Computed values

With rVV10, we obtain for K2PdHg2Cl8 (C2/m) (remark: doubtful) an electron band mass of 1.28 mₑ.
With DFT (r2SCAN), we obtain for Na$_8$Mo$_2$N$_4$SO$_3$ (P1) (at a pressure of 7.5 GPa) an electron band mass of 1.40 mₑ.